First-principles data

cubic Y2O3 [Ia-3], vacancy–vacancy complex (VO–VO), charge -1, spin 1/2, about C2 symmetry, nucleus: Y with 5 O at 2.28 to 2.31 Å, 3.96 Å from the atom with the most spin, mean of 2 alike | PBEsol on HSE06 geometries (remark: hardly checked against measurements for such a metal; the orbital term is left out, and may be large; the isotropic part lacks core polarization) | isotropic HFCC of ⁸⁹Y -38.3 MHz | anisotropic ⁸⁹Y hyperfine parameter b (A∥ = a + 2b) -2.06 MHz
monoclinic ZrO2 [P21/c], Ru on Zr's site, net spin 3 μB at charge +1 and 2 μB at charge 0 | r2SCAN + one-dimensional multiphonon theory with HSE06 coupling (remark: the host also self-traps holes; such values missed their lab check badly, and real capture can be far faster) | direct nonradiative multiphonon hole capture cross section at T = 300 K, initial charge state 0 6.9e-18 cm²
α-cristobalite SiO2 (101) with silanol number αOH = 4.9 nm⁻² (single silanols), surface O atom (bonded to H and Si, and to B of the adsorbate; donating an H bond to O; level with the adsorbate-free surface's top heavy atom) beside intact adsorbed BF3, coverage 0.61 × 10¹⁴ cm⁻² | r2SCAN ΔSCF on r2SCAN+rVV10 geometries (remark: its lab check passed, but had no case like this) | binding energy Eb of the oxygen 1s level with respect to the vacuum level of the surface without adsorbates (calibrated to one measured line) 540.22 eV | O 1s binding energy shift relative to the substrate peak 2.25 eV | initial-state contribution to the substrate-referenced oxygen 1s binding-energy shift 1.78 eV | final-state (screening) contribution to the O 1s binding energy shift from the substrate line 0.47 eV
ZnO, phosphorus interstitial (P_i), growth conditions chosen to minimise the dopant's formation energy, P chemical potential -0.73 eV referenced to the element | r2SCAN with HSE06 band edges (remark: a lower state may be missing; an unsure finite-size correction; the guest may have taken a host atom's site; not checked against measurements) | formation energy in the +5 charge state with the Fermi level at the valence band maximum -6.04 eV | formation energy in the +4 charge state with the Fermi level at the valence band maximum -4.09 eV | midgap formation energy 0.32 eV
Pca2_1 Hf0.5Zr0.5O2 (110) slab in vacuum (8 cation layers), c-axis polarization, alternating hafnium and zirconium planes, HCl uptake of 3 per 37 Å² per side | r2SCAN+rVV10 (remark: not checked against measurements) | effective coordination number in cation layer 1 from the surface, averaged over both faces 6.6 | effective coordination number in cation layer 2 from the surface, averaged over both faces 6.3 | effective coordination number in cation layer 3 from the surface, averaged over both faces 6.7 | effective coordination number in cation layer 4 from the surface, averaged over both faces 6.7
beta-Ga2O3 [C2/m], Na on Ga's site, in its lowest form at each charge | DD-r2SCAN (remark: not checked against measurements) | charge-state transition level (-2/-1) referenced to the VBM 2.22 eV | shift per unit pressure of the (-1/-2) defect level measured from the valence band edge, ET − EV -1 meV/GPa | d[EC − ε(-1/-2)]/dP 45 meV/GPa
amorphous InGaZnO4 (cooled at 3 K/ps), O atom (bonded to 2 In and 1 Ga; 2.80 Å from the defect) at an O vacancy (charge +2; the missing O was bonded to 1 In, 1 Ga and 1 Zn; nearest metals Zn at 2.2 Å, Ga at 2.5 Å, In at 2.7 Å, Ga at 3.2 Å and In at 3.4 Å) | r²SCAN (remark: not checked against measurements; a learned potential made the glass; without the cell's charged background, about 0.2 eV higher per unit of positive charge; with the core hole its sign may differ) | initial-state O 1s core-level shift (CLS) from the mean O binding energy in the defect-free film 0.11 eV | change in the atom's initial-state O 1s binding energy on introducing the defect 0.07 eV
the reaction Mo(NH2)(Cp)* → Mo(Cp)* + NH2* on Mo/N-terminated β-Mo2N(001) | rev-vdW-DF2 (remark: this method puts whole depositions too far uphill) | ΔE_rxn (species adsorbed separately) 0.51 eV
F-for-O substitution in amorphous In-Ga oxide with 2 In to every 1 Ga, at the oxygen site bound to gallium at 1.87 and 1.92 Å and to indium at 2.24 Å before defect formation | r²SCAN (remark: a learned potential made the glass; not checked against measurements; one site in one model; may include the glass's own relaxation; in a larger cell the conduction band may take its electrons; includes a lasting rearrangement of the glass) | charge-state transition level (-1/+1) under the CBM -0.94 eV
gas-phase dissociative ionization e⁻ + Hf(NMe2)2(OEt) → Hf(NMe2)2 + OEt⁺ (rearranged) + 2 e⁻ | ωB97M-V//ωB97X-D3(BJ) (remark: not checked against measurements) | thermochemical threshold Eth(0 K) 11.10 eV
amorphous In-Ga-Zn oxide (In:Ga:Zn = 1:1:4), Zn atom (bonded to 4 O; 3.92 Å from the defect) at interstitial H (charge -1; as H on metal; nearest metals In at 1.8 Å, In at 2.0 Å, Zn at 3.0 Å, Zn at 3.0 Å and Zn at 3.2 Å) | r²SCAN (remark: not checked against measurements; a learned potential made the glass; usually not the lowest form at this charge; includes a lasting rearrangement of the glass; without the cell's charged background, about 0.2 eV higher per unit of positive charge; with the core hole its sign may differ) | initial-state Zn 1s core-level shift (CLS) from the mean Zn binding energy in the defect-free film 0.03 eV | change in the atom's initial-state Zn 1s binding energy on introducing the defect -0.33 eV
adsorbate-free α-Al2O3(0001), band of the symmetric N-C stretch of CH3 bonded to N (mixed with the rock of CH3 bonded to N; one mode per cell) at the reacting site after the step SiMe3(NMe2) → SiMe3* + NMe2*, supercell cross-section 1.4 nm² | r2SCAN+rVV10 (remark: such values missed their lab check in r2SCAN+rVV10; the product may have lower forms) | harmonic frequency 990 1/cm | ω_harm (D in place of H) 847 1/cm
gas-phase reaction NbCl3 → NbCl2 + Cl | CCSD(T)//PBE0-D3(BJ) (remark: not checked against measurements) | ΔH_298K of reaction 408.9 kJ/mol
silver at the (10-11)[1-210] symmetric tilt grain boundary in hcp ruthenium, segregation site: most open Ru, boundary area per solute atom = 0.66 nm² | r²SCAN (remark: this method missed its lab check) | segregation energy ΔE_seg from a bulk Ru substitutional site (negative if bound) -0.32 eV
isolated neutral S–Sr atom pair, lowest-energy electronic solution found, classical scattering integral over the repulsive part of the pair potential, energy as ECM | scalar-relativistic ωB97M-V (remark: not checked against measurements) | MTCS at 100 eV 4.10 Å² | MTCS at 300 eV 2.41 Å² | MTCS at 1000 eV 1.14 Å² | MTCS at 3000 eV 0.542 Å²
the gas-phase reaction Ru(C2H5)Cp(CO)2 + C6H5OH → Ru(OC6H5)(C2H5)(CO)2 + CpH, second reactant: a molecular model of a phenolic hydroxyl; surface modeled: an oxidised carbon mask, or a resist | transition-state theory with Eckart tunneling on PW6B95-D3(BJ)//ωB97X-D3(BJ) (remark: not checked against measurements; part of the path wasn't followed, so the barrier may be higher) | common logarithm of the high-pressure limiting rate coefficient in cm³ molecule⁻¹ s⁻¹ at 100 °C -32.5 | common logarithm of the high-pressure limiting rate coefficient in cm³ molecule⁻¹ s⁻¹ at 200 °C -29.1 | common logarithm of the high-pressure limiting rate coefficient in cm³ molecule⁻¹ s⁻¹ at 300 °C -26.8 | common logarithm of the high-pressure limiting rate coefficient in cm³ molecule⁻¹ s⁻¹ at 400 °C -25.2
oxygen vacancy near the a-Al2O3/a-In3GaZn2O8 interface, at a depth of 2.1 Å in amorphous Al2O3 from interface 2, 2-fold coordinated by Al, EF = E_VBM of a-In3GaZn2O8, relative to molecular O2 | HSE (remark: one site in one model; not checked against measurements) | formation energy of the defect with charge q = +1 3.29 eV | formation energy of the defect with charge q = 0 5.71 eV
free-standing pentagonal PdSe2 ML with Te on one Se site | dielectric-dependent range-separated hybrid r2SCAN | most stable charge state for EF at midgap 0.00 e | one and only stable charge state 0.00 e
amorphous In-Ga-Zn-O (In:Ga:Zn = 2:1:1), Zn atom (bonded to 3 O; to 4 O without the defect; 2.49 Å from the defect) at an O vacancy holding one H (charge +1; as H on metal; the missing O was bonded to 2 In and 2 Zn; nearest metals Zn at 2.0 Å, In at 2.2 Å, In at 2.2 Å, Zn at 2.5 Å and Zn at 3.5 Å) | HSE06 on r2SCAN geometries (remark: such values missed their lab check; a learned potential made the glass) | QCC C_Q for Zn-67 58.8 MHz
thermal ALD of Rh on Rh(111) using sequential pulses of CpRh(C2H4)2, HI and H2, doses: 10 Pa for 2 s then 100 Pa for 10 s then 100 Pa for 10 s, with 5 s purges | a mean-field microkinetic model on RPBE//rev-vdW-DF2 (worse than guessing on published processes) (remark: this model missed its lab check; the model has no sink for the precursor's carbon, so any that stays limits growth; no growth of Rh; that may be false, as this functional puts deposition too far uphill) | net number of Rh atoms deposited per unit area per cycle at 100 °C 0.00 atoms/nm² | net number of Rh atoms deposited per unit area per cycle at 200 °C 0.00 atoms/nm² | net number of Rh atoms deposited per unit area per cycle at 300 °C 0.00 atoms/nm² | net number of Rh atoms deposited per unit area per cycle at 400 °C 0.00 atoms/nm²
H_i in a-Ga-Zn-O (Ga:Zn = 1:5), total charge 0, r(H–Zn)₁ = 1.71 Å, r(H–Zn)₂ = 1.75 Å, r(H···O) = 2.42 Å to the nearest O | r²SCAN (remark: a learned potential made the glass) | QB(H) -0.25 e
gas-phase reaction B(NiPr2)3 → B(NHiPr)(NiPr2)2 + propene | ωB97M(2)//PBE0-D3(BJ) (remark: not checked against measurements) | ΔH_298K for the reaction 37.9 kJ/mol
amorphous Ga-Zn oxide (Ga:Zn = 1:1), Ga atom (bonded to 4 O; 3.88 Å from the defect) at interstitial H (charge -1; as H on metal; nearest metals Zn at 1.7 Å, Zn at 1.9 Å, Zn at 2.3 Å, Zn at 2.8 Å and Zn at 3.0 Å) | r²SCAN (remark: such values missed their lab check; a learned potential made the glass; usually not the lowest form at this charge; includes a lasting rearrangement of the glass) | ⁷¹Ga QCC (C_Q) -19.1 MHz | electric field gradient asymmetry parameter 0.85
4H-SiC [P63mc], vacancy of C next to a vacancy of C, 4H polytype, charge +1, spin 1/2, on the hexagonal site of C and the quasi-cubic site of C, about Cs symmetry, nucleus: Si with 4 C at 1.88 to 1.92 Å, 3.09 Å from the atom with the most spin, mean of 2 alike | DD-PBE0 on HSE06 geometries | spin density integrated over the atom's Voronoi cell 0.006 electrons